Ba$_{2}$ScBiO$_{6}$ (R$\bar{3}$), same cell size and shape as Pb$_{2}$ScBiO$_{6}$ by HSE06+BSE → binding energy of the lowest direct exciton 0.538 eV, refractive index at 589 nm with excitons 2.203
LiAgCrO$_{4}$ (I$\bar{4}$) by G0W0+BSE → binding energy of the lowest direct exciton 1.397 eV, energy of the lowest bright exciton 3.300 eV, onset of strong absorption (10 per μm) 3.355 eV, reflectance at 589 nm 10.09 %, refractive index at 589 nm 1.931
C2H8FN4O4P (Cc), -2.4% uniaxial strain along [001], other dimensions held by HSE06+BSE → binding energy of the lowest direct exciton 2.950 eV, energy of the lowest bright exciton 4.830 eV, refractive index at 589 nm with excitons 1.705
3R-YCuO$_{2}$, -2.4% biaxial strain parallel to (10$\bar{1}$0) by G0W0+BSE → binding energy of the lowest direct exciton 0.758 eV, energy of the lowest bright exciton 3.285 eV, refractive index at 589 nm with excitons 2.434
BaSrW$_{2}$O$_{8}$ (I$\bar{4}$) by HSE06+BSE → binding energy of the lowest direct exciton 2.000 eV, energy of the lowest bright exciton 4.623 eV, refractive index at 589 nm with excitons 1.929
MgHF (I4$_{1}$md) by HSE06+BSE → binding energy of the lowest direct exciton 0.976 eV, energy of the lowest bright exciton 5.474 eV, refractive index at 589 nm with excitons 1.751
monoclinic RbCN (Cc), at 0.5 GPa by HSE06+BSE → binding energy of the lowest direct exciton 2.851 eV, energy of the lowest bright exciton 3.947 eV, refractive index at 589 nm with excitons 1.581
Sc$_{3}$In$_{3}$WO$_{12}$ (R3) by G0W0+BSE → binding energy of the lowest direct exciton 0.893 eV, energy of the lowest bright exciton 4.377 eV, refractive index at 589 nm with excitons 2.283
hafnium zirconate (HfZrO$_{4}$) (Cmmm) by HSE06+BSE → binding energy of the lowest direct exciton 0.450 eV, refractive index at 589 nm with excitons 2.213
ScInSi2O7 (Imma), -3% biaxial strain in the (001) plane by HSE06+BSE → binding energy of the lowest direct exciton 0.579 eV, refractive index at 589 nm with excitons 2.029
potassium lithium tungstate (KLiWO$_{4}$) (I$\bar{4}$) by G0W0+BSE → binding energy of the lowest direct exciton 3.515 eV, energy of the lowest bright exciton 4.502 eV, refractive index at 589 nm with excitons 1.595
Pb$_{3}$Sb$_{2}$O$_{8}$ (C2/m), +3% biaxial strain parallel to (001) by HSE06+BSE → binding energy of the lowest direct exciton 0.376 eV, energy of the lowest bright exciton 2.914 eV, refractive index at 589 nm with excitons 2.556
LiFeHfSnO6 (R3) by HSE06+BSE (remark: not the ground state) → binding energy of the lowest direct exciton 0.985 eV, energy of the lowest bright exciton 3.543 eV, refractive index at 589 nm with excitons 2.104
SbN$_{9}$ (R$\bar{3}$), at a pressure of 1 GPa by G0W0+BSE → binding energy of the lowest direct exciton 1.173 eV, reflectance at 589 nm 10.90 %, refractive index at 589 nm 1.986
Ca$_{2}$ZrO$_{4}$ (I4/mmm), same cell size and shape as Ca$_{2}$MoO$_{4}$ by HSE06+BSE → binding energy of the lowest direct exciton 0.599 eV, refractive index at 589 nm with excitons 2.117
spinel dilithium molybdate by HSE06+BSE → binding energy of the lowest direct exciton 2.274 eV, energy of the lowest bright exciton 3.520 eV, refractive index at 589 nm with excitons 1.888
Na$_{3}$InCl$_{6}$ (R3) by HSE06+BSE → binding energy of the lowest direct exciton 1.546 eV, energy of the lowest bright exciton 3.937 eV, refractive index at 589 nm with excitons 1.837
CaSnC$_{2}$O$_{6}$ (R$\bar{3}$), +1.5% biaxial strain parallel to (0001) by G0W0+BSE → binding energy of the lowest direct exciton 1.009 eV, energy of the lowest bright exciton 5.293 eV, refractive index at 589 nm with excitons 1.909
C$_{4}$H$_{6}$N$_{4}$O$_{3}$Se$_{2}$ (P$\bar{1}$), -2.4% biaxial strain parallel to (100) by HSE06+BSE → binding energy of the lowest direct exciton 1.591 eV, energy of the lowest bright exciton 3.329 eV, refractive index at 589 nm with excitons 1.999
Pb3H4Br2 (P-3m1) by HSE06+BSE → binding energy of the lowest direct exciton 0.420 eV, energy of the lowest bright exciton 2.386 eV
dimagnesium silicate (Mg$_{2}$SiO$_{4}$) (P$\bar{3}$m1), -1.6% biaxial strain parallel to (0001) by HSE06+BSE → binding energy of the lowest direct exciton 0.755 eV, refractive index at 589 nm with excitons 1.718 [experimental value: unstrained Mg2SiO4 (forsterite): refractive index 1.67 (at 589 nm, single value for birefringent crystal)]
HfO2 (P42/nmc), +4.5% shear strain between [001] and [110] by HSE06+BSE → binding energy of the lowest direct exciton 0.413 eV, refractive index at 589 nm with excitons 2.245 [experimental value: unstrained HfO2 (phase not stated): refractive index 1.95 (infrared)]
C$_{5}$H$_{10}$N$_{2}$O$_{2}$ (C2/c) by HSE06+BSE → binding energy of the lowest direct exciton 1.423 eV, energy of the lowest bright exciton 5.484 eV, refractive index at 589 nm with excitons 1.648
CdZrSi$_{2}$O$_{7}$ (C2), uniaxial [100] strain of -4.5% by G0W0+BSE → binding energy of the lowest direct exciton 0.604 eV, energy of the lowest bright exciton 5.961 eV, refractive index at 589 nm with excitons 1.836